DFT results

According to r2SCAN+rVV10//rev-vdW-DF2, the decomposition of surface-bound AlHCl to surface-bound AlCl and hydrogen adatom on W(110) (remark: the same calculation in rev-vdW-DF2 missed its lab check; no saddle, as the path falls straight to the products) has a top of the proposed energy profile, referenced to the adsorbed reactant of 0.01 eV.

According to r2SCAN+rVV10//rev-vdW-DF2, the fragmentation of the adsorbed Ru(TMM)(CO)3 complex into surface-bound Ru(CO)3 and TMM species on the ruthenium (10-15) surface (tmm: trimethylenemethane) (remark: the same calculation in rev-vdW-DF2 missed its lab check; an earlier saddle may be higher; it probably has a faster way to split; no saddle was found on the path) has a top of the proposed energy profile, referenced to the adsorbed reactant of 0.26 eV and a barrier along the proposed path, relative to the gas-phase reactant of -5.17 eV.

At the r2SCAN+rVV10//rev-vdW-DF2 level, SiHBr2* → SiBr2* + H* on the Si-terminated (10-11) surface of hexagonal MoSi2 (remark: the same calculation in rev-vdW-DF2 missed its lab check; the surface itself rearranges; no saddle, as the path falls straight to the products; the top lies below the separated reactants or products) shows a top of the proposed energy profile, referenced to the adsorbed reactant of -0.05 eV.

At the rev-vdW-DF2 level, Al(CH3)ClI(ads) → Al(CH3)I(ads) + Cl(ads) on Al-terminated Al3Ta(110) (remark: this method missed its lab check; no saddle was found on the path; the top lies below the separated reactants or products) shows a top of the proposed energy profile, referenced to the adsorbed reactant of 0.36 eV and a barrier along the proposed path, relative to the gas-phase reactant of -1.74 eV.

At the rev-vdW-DF2 level, the reaction Ta(N(CH3)2)5* → Ta(N(CH3)2)4* + N(CH3)2* on N-terminated ε-TaN(10-11) (remark: this method missed its lab check; no saddle, as the path falls straight to the products) shows a top of the proposed energy profile, referenced to the adsorbed reactant of 0.03 eV and a barrier along the proposed path, relative to the gas-phase reactant of -2.62 eV.

At the r2SCAN+rVV10//rev-vdW-DF2 level, the reaction Al(N(CH3)2)(EtCp)* → Al(N(CH3)2)* + (EtCp)* on Al/Ni-terminated NiAl(110) (remark: the same calculation in rev-vdW-DF2 missed its lab check; no saddle, as the path falls straight to the products) shows a top of the proposed energy profile, referenced to the adsorbed reactant of 1.01 eV.

At the optB88-vdW//rev-vdW-DF2 level, MoO(N(CH3)2)* → Mo(N(CH3)2)* + O* on Mo(110) (remark: the same calculation in rev-vdW-DF2 missed its lab check; no saddle, as the path falls straight to the products) shows a top of the proposed energy profile, referenced to the adsorbed reactant of 0.38 eV.

According to rev-vdW-DF2, the reaction Al(CH3CH(CH2)CH3)2(CH2CHCH2)* → Al(CH3CH(CH2)CH3)2* + CH2CHCH2* on Al/Rh-terminated RhAl(110) (remark: this method missed its lab check; a bond is so stretched that an adsorbate may be little more than its pieces; the barrier may be far too high, as the path may not begin at the reactant's lowest pose; the path may not begin at the reactant's pose; no saddle was found on the path) has a top of the proposed energy profile, referenced to the adsorbed reactant of 0.41 eV.